Computed values

S at the symmetric Σ5 (210)[001] tilt GB in W (bcc), 1.11 at/nm² of solute by RPBE (remark: the same calculation in r2SCAN missed its lab check) -> energy change on moving the solute from its most stable bulk W site to the most stable segregation site (negative if bound) -3.12 eV